Calculations on Ru-site Zr at the energy barrier top for 1/3[1-100] shear on (0001) in Ru in P6_3/mmc with DFT (r2SCAN) yield a QTAIM charge of Zr in the site adjacent to the fault plane of 1.58 e, a distance between zirconium and its closest atom, for Zr on the site nearest the fault plane of 2.687 angstrom, a net atomic charge of Zr from Bader analysis, far from the fault of 1.57 e, a distance between Zr and its closest neighboring atom, far from the fault of 2.712 angstrom and a defect relaxation volume away from the fault, in the bulk-like region of 6.7 Å^3.
With DFT (r2SCAN), we obtain for interstitial C at an asymmetric Σ75 (3 -4 0)/(2 -11 10) GB in fcc Ir, 52.2° (site at rank 19 of 160 in descending stability according to a machine-learned interatomic potential, solute atoms per area 0.9 nm⁻²) (remark: not checked against measurements) a segregation energy relative to the most stable bulk Ir site (negative = bound) of -1.45 eV.
With PBEsol on HSE06 geometries, we obtain for interstitial H (H(i)) in beta-Si3N4 (charge 0, spin 1/2, about C3h symmetry, nucleus: Si with 4 N at 1.73 to 1.74 Å, 3.06 Å from the atom with the most spin, mean of 6 alike) (remark: this charge is never the stable one; the isotropic part lacks core polarization) a ²⁹Si a_iso of -0.33 MHz and a silicon-29 dipolar hyperfine coupling constant (A∥ − A_iso)/2 of -0.63 MHz.
Calculations on monoclinic (P21/c) HfO2 with Mg on 6.25% of the cation sites and compensating vacancies on 3.12% of the O sites (clamped to the polar phase's (111) plane at 0% biaxial strain, in its own lowest orientation, one quasi-random Hf30Mg2O62 cell) with DFT (PBEsol) (remark: not checked against measurements; the monoclinic phase is strongly distorted) yield a smallest of the three pseudocubic lattice parameters of 5.049 angstrom, an intermediate pseudocubic lattice constant of 5.148 angstrom and a longest edge of the pseudocubic cell of 5.347 angstrom.